{"compound": "*AlH2(CH3) → *AlH2 + *CH3 on the Al-terminated (100) facet of RuAl", "method": "rev-vdW-DF2", "Al-C distance in the transition state (breaking bond) [Å]": 3.65, "magnitude of the transition state's imaginary frequency (rigid slab) [cm-1]": 184, "net Bader charge on the adsorbate in the transition state [e]": -1.63, "zero-point correction to the forward barrier [eV]": -0.07}
{"compound": "conversion of the adsorbates Al(CH3CH(CH2)CH3)3Cl and ScCl2 into the adsorbates Al(CH3CH(CH2)CH3)2Cl and Sc(CH3CH(CH2)CH3)Cl2 on Al3Sc(111) terminated by a mixed Al–Sc layer", "method": "rev-vdW-DF2", "remark": "the saddle is only one stage's, and another may be higher; DFT didn't follow the whole path", "Al-C distance in the transition state (breaking bond) [Å]": 2.70, "C-Sc distance in the transition state (forming bond) [Å]": 2.43, "magnitude of the transition state's imaginary frequency (rigid slab) [cm-1]": 54, "net Bader charge on the adsorbate in the transition state [e]": -0.73, "zero-point correction to the forward barrier [eV]": -0.02}
{"compound": "CH3CH(CH2)CH3 transfer from Al(CH3CH(CH2)CH3)3Cl* to the Al/Rh-terminated RhAl(110) surface to give Al(CH3CH(CH2)CH3)2Cl* and CH3CH(CH2)CH3*", "method": "rev-vdW-DF2", "Al-C distance in the transition state (breaking bond) [Å]": 3.06, "magnitude of the transition state's imaginary frequency (rigid slab) [cm-1]": 59, "net Bader charge on the adsorbate in the transition state [e]": -0.29, "zero-point correction to the forward barrier [eV]": 0.05}
{"compound": "reaction Al(CH3CH(CH2)CH3)3I* + Cu* → Al(CH3CH(CH2)CH3)2I* + Cu(CH3CH(CH2)CH3)* on Al-terminated θ-CuAl2(001)", "method": "rev-vdW-DF2", "remark": "the saddle is only one stage's, and another may be higher; DFT didn't follow the whole path; the saddle is mainly another motion than the bond's breaking", "Al-C distance in the transition state (breaking bond) [Å]": 2.72, "C-Cu distance in the transition state (forming bond) [Å]": 1.97, "magnitude of the transition state's imaginary frequency (rigid slab) [cm-1]": 47, "net Bader charge on the adsorbate in the transition state [e]": -1.01, "zero-point correction to the forward barrier [eV]": 0.02}
{"compound": "*Al(C2H5)F → *AlF + *C2H5 on the Al-terminated (110) facet of Al3Ti", "method": "rev-vdW-DF2", "Al-C distance in the transition state (breaking bond) [Å]": 2.63, "magnitude of the transition state's imaginary frequency (rigid slab) [cm-1]": 44, "net Bader charge on the adsorbate in the transition state [e]": -0.83, "zero-point correction to the forward barrier [eV]": -0.01}
{"compound": "AlH(acac)* → AlH* + acac* on CoAl(110) (Al/Co termination)", "system": "acac: acetylacetonate", "method": "rev-vdW-DF2", "remark": "a much lower path may exist; an earlier saddle may be higher", "Al-C distance in the transition state (breaking bond) [Å]": 2.79, "magnitude of the transition state's imaginary frequency (rigid slab) [cm-1]": 84, "net Bader charge on the adsorbate in the transition state [e]": -0.51, "zero-point correction to the forward barrier [eV]": -0.07}
{"compound": "the reaction Al(C2H5)Cl2* → AlCl2* + C2H5* on Al/Ir-terminated IrAl(110)", "method": "rev-vdW-DF2", "remark": "an earlier saddle may be higher", "Al-C distance in the transition state (breaking bond) [Å]": 2.85, "magnitude of the transition state's imaginary frequency (rigid slab) [cm-1]": 41, "net Bader charge on the adsorbate in the transition state [e]": 0.31, "zero-point correction to the forward barrier [eV]": 0.00}
{"compound": "Al(CH3)F(a) → AlF(a) + CH3(a) on the molybdenum (321) surface", "method": "rev-vdW-DF2", "Al-C distance in the transition state (breaking bond) [Å]": 2.36, "magnitude of the transition state's imaginary frequency (rigid slab) [cm-1]": 78, "net Bader charge on the adsorbate in the transition state [e]": 0.00, "zero-point correction to the forward barrier [eV]": -0.02}
{"compound": "surface reaction Al(CH3)3I* + TiI3* → Al(CH3)2I* + Ti(CH3)I3* on the Al-terminated γ-TiAl(110) surface", "method": "rev-vdW-DF2", "remark": "the saddle is only one stage's, and another may be higher; DFT didn't follow the whole path; a reactant or product has no intact minimum", "Al-C distance in the transition state (breaking bond) [Å]": 2.11, "C-Ti distance in the transition state (forming bond) [Å]": 3.03, "magnitude of the transition state's imaginary frequency (rigid slab) [cm-1]": 74, "net Bader charge on the adsorbate in the transition state [e]": -1.56, "zero-point correction to the forward barrier [eV]": -0.02}
{"compound": "the reaction Al(CH3)2* → Al(CH3)* + CH3* on Al/Ni-terminated NiAl(110)", "method": "rev-vdW-DF2", "Al-C distance in the transition state (breaking bond) [Å]": 3.01, "magnitude of the transition state's imaginary frequency (rigid slab) [cm-1]": 72, "net Bader charge on the adsorbate in the transition state [e]": 0.22, "zero-point correction to the forward barrier [eV]": -0.01}
{"compound": "*Ta(CH3)3Cl + *Al(CH3)2Cl2 → *Ta(CH3)4Cl + *Al(CH3)Cl2 on Al-terminated Al3Ta(110)", "method": "rev-vdW-DF2", "remark": "the saddle is only one stage's, and another may be higher; DFT didn't follow the whole path", "Al-C distance in the transition state (breaking bond) [Å]": 3.54, "Ta-C distance in the transition state (forming bond) [Å]": 2.28, "magnitude of the transition state's imaginary frequency (rigid slab) [cm-1]": 21, "net Bader charge on the adsorbate in the transition state [e]": -2.07, "zero-point correction to the forward barrier [eV]": 0.08}